First-principles data

| compound | system | theory | remark | electron barrier shift (positive for an increase in effective work function) [eV] |
|---|---|---|---|---|
| an O vacancy in a stack of monoclinic HfO2(001) between TiN(111) electrodes | 0.9 Å from the electrode's outer plane at interface 2, at a site bonded to 1 Hf + 3 Ti, 6.3×10¹³ per cm² | LAK | one site in one model; only its sign was checked against measurements | 0.02 |